First-principles data

MoLiNaO₄ (P4₁22) | r2SCAN | volume: 12.0 Å³ per atom
CdTl₂Cl₄ (Fd3̄m) | r2SCAN+rVV10 | volume: 32.7 Å³ per atom
Mg3NiPd2 (Cmmm) | r2SCAN | volume: 15.1 Å³ per atom
Sn₂HfO₄ (P4₂/mbc) | r2SCAN | volume: 17.2 Å³ per atom
NiScAs (F4̄3m) | r2SCAN | volume: 16.2 Å³ per atom
InAc (Pm3̄m) | r2SCAN+rVV10 | volume: 34.1 Å³ per atom
LuNaO₂ (Fd3̄m) | r2SCAN | volume: 13.0 Å³ per atom
SnSiS₃ (P2₁/c) | r2SCAN+rVV10 | volume: 25.8 Å³ per atom